Simulation summary

PBE+D3(BJ) gives TiMoS2Se2 (P-6m2) a density of states within about 0.4 eV of the Fermi level of 0.386 states/eV per atom.

DFT (PBE) gives TlBi2 (P6/mmm) a density of states within about 0.4 eV of the Fermi level of 0.441 states/eV per atom.

DFT (PBEsol) predicts that Zn-site In (7-fold site) in SrHfZn4Sb4 (P2/m) (25% In) has a density of states within about 0.4 eV of the Fermi level of 0.389 states/eV per atom.

DFT (PBE) predicts that S-site Br (next to 3 Zr) in ZrMoS4 (P-6m2) (1 in 16) (remark: doubtful) has a density of states within about 0.4 eV of the Fermi level of 0.259 states/eV per atom.

r2SCAN+SOC predicts that neutral Cu at an interstitial site in tin ditelluride (I41/amd) (24-atom cell) has a density of states within about 0.4 eV of the Fermi level of 0.511 states/eV per atom.

DFT-LDA gives Cr substituting for Mo in HfZrMo4 (F-43m) (6.25% Cr) a density of states within about 0.4 eV of the Fermi level of 0.612 states/eV per atom.

DFT (PBE) gives Ta6AuAg (Pm-3) (remark: doubtful) a density of states within about 0.4 eV of the Fermi level of 1.085 states/eV per atom.

DFT (PBE) gives a neutral Ni vacancy in Co2NiAl3 (P-3m1) (36-atom cell) a density of states within about 0.4 eV of the Fermi level of 0.565 states/eV per atom, a spin polarisation near the Fermi level of 4.14 % and a largest spin moment on one atom of 0.379 μB.

WC gives Ni-site Fe in nickel monoaluminide (R-3m) (under +1.6% of biaxial strain in the (0001) plane ({111} on the underlying cubic axes), 1 in 16) a density of states within about 0.4 eV of the Fermi level of 0.533 states/eV per atom, a spin polarisation near the Fermi level of -8.56 %, a net spin moment of the cell of 1.856 μB and a largest spin moment on one atom of 1.878 μB.

SCAN predicts that Mo2Ta2S7Se (P3m1) (remark: doubtful) has a density of states within about 0.4 eV of the Fermi level of 0.321 states/eV per atom.

LAK predicts that AgAl4 (P-6m2) has a density of states within about 0.4 eV of the Fermi level of 0.341 states/eV per atom.

r2SCAN meta-GGA predicts that La-site K (site 1 of 2) in LaY (P3m1) (4.17% K) has a density of states within about 0.4 eV of the Fermi level of 1.438 states/eV per atom.